* Rh deposition on the (211) face of Rh via thermal ALD half-cycles of Rh(acac)3 and SiH₄, doses: 10 Pa for 2 s then 100 Pa for 10 s, with 5 s purges, acac: acetylacetonate: a mean-field microkinetic model on RPBE//rev-vdW-DF2 (worse than guessing on published processes) (remark: this model missed its lab check; every site acts as a step edge in the model; the model has no sink for the precursor's carbon, so any that stays limits growth; saturation is unsure, as dense layers rebuild the surface; no growth of Rh, with solid Si favoured; that may be false, as this functional puts deposition too far uphill) net growth per cycle (GPC) of Rh at 300 °C 0.00 atoms/nm²